Simulation summary

With r²SCAN with HSE06 band edges, we obtain for a F dopant on an O site in DyRbO2 (space group R-3m) (in the growth regime where the defect forms most readily) a defect formation enthalpy with the Fermi energy at midgap of 0.01 eV.
Calculations on Tl on Pb's site in PbSnTe2 (space group R3m) (in the growth that favours it most) with r²SCAN+rVV10 with HSE06 band edges (remark: further charges may be stable) yield a defect formation enthalpy with the Fermi energy at midgap of -0.31 eV.
Calculations on a Ca antisite on the Ge site in Ca2Ge3O8 (space group C2/m) (4h position, fractional coordinates 0, 0.26, 0.5, optimal growth conditions for forming this defect) with r²SCAN with HSE06 band edges (remark: further charges may be stable) yield a defect formation enthalpy with the Fermi energy at midgap of 2.88 eV.
With r²SCAN with HSE06 band edges, we obtain for an Al antisite on the Zn site in cubic spinel Al2ZnS4 (in the growth regime where the defect forms most readily) a defect formation enthalpy with the Fermi energy at midgap of -0.78 eV.
With r²SCAN with HSE06 band edges, we obtain for a Nd dopant on an Al site in Al2Si2O7 (space group C2/c) (in the growth regime where the defect forms most readily) (remark: further charges may be stable) a defect formation enthalpy with the Fermi energy at midgap of 2.55 eV.
Calculations on interstitial Li in β-Li3PO4 (space group Pmn21) (in the growth that favours it most) with r²SCAN with HSE06 band edges (remark: further charges may be stable) yield a defect formation enthalpy with the Fermi energy at midgap of 0.58 eV.
Calculations on a vacancy on the Cd sublattice in chalcopyrite CdSiSb2 (in the growth regime where the defect forms most readily) with r²SCAN+rVV10 with HSE06 band edges yield a defect formation enthalpy with the Fermi energy at midgap of 0.69 eV.
With r²SCAN+rVV10 with HSE06 band edges, we obtain for P on Si's site in Cu2HgSiTe3S (space group Cm) (in the growth that favours it most) a defect formation enthalpy with the Fermi energy at midgap of 1.41 eV.
With r²SCAN with HSE06 band edges, we obtain for N on C's site in SiC (space group P3m1) (site 1a at 0 0 0.55, in the growth that favours it most) a defect formation enthalpy with the Fermi energy at midgap of 0.00 eV.
With r²SCAN+rVV10 with HSE06 band edges, we obtain for a Sm dopant on a Hg site in BeHgTe2 (space group I-42d) (in the growth regime where the defect forms most readily) (remark: further charges may be stable) a defect formation enthalpy with the Fermi energy at midgap of 2.03 eV.
With r²SCAN+rVV10 with HSE06 band edges, we obtain for a Si antisite on the Cu site in CuLa3SiSe7 (space group P63) (in the growth regime where the defect forms most readily) (remark: further charges may be stable) a defect formation enthalpy with the Fermi energy at midgap of 1.09 eV.
With r²SCAN with HSE06 band edges, we obtain for an Al dopant on a Mg site in ordered inverse spinel Ga2MgO4 (space group P4122) (in the growth regime where the defect forms most readily) (remark: further charges may be stable) a defect formation enthalpy with the Fermi energy at midgap of -1.33 eV.